Simulation summary

When gaseous RuCl2(NH2) (name: amidodichlororuthenium) is calculated with binary-encounter-Bethe (BEB) theory on Hartree-Fock orbitals with an ωB97M-V threshold (remark: not checked against measurements; Hartree-Fock's electronic state may differ from DFT's), the total electron impact ionisation cross-section at 10 eV is 0.0779 Å², the total electron impact ionisation cross-section at 12 eV is 0.334 Å², the total electron impact ionisation cross-section at 15 eV is 1.80 Å², the total electron impact ionisation cross-section at 20 eV is 4.82 Å², the total electron impact ionisation cross-section at 30 eV is 8.95 Å² and the total electron impact ionisation cross-section at 50 eV is 12.4 Å².
We ran binary-encounter-Bethe (BEB) theory on Hartree-Fock orbitals with an ωB97M-V threshold on gaseous IrI(CO) (name: carbonyliodoiridium) (remark: not checked against measurements; Hartree-Fock's electronic state may differ from DFT's; a ground state's spin is unsure) and found that its total electron impact ionisation cross-section at 10 eV is 0.588 Å², its total electron impact ionisation cross-section at 12 eV is 1.71 Å², its total electron impact ionisation cross-section at 15 eV is 3.80 Å², its total electron impact ionisation cross-section at 20 eV is 6.70 Å², its total electron impact ionisation cross-section at 30 eV is 10.5 Å² and its total electron impact ionisation cross-section at 50 eV is 13.1 Å².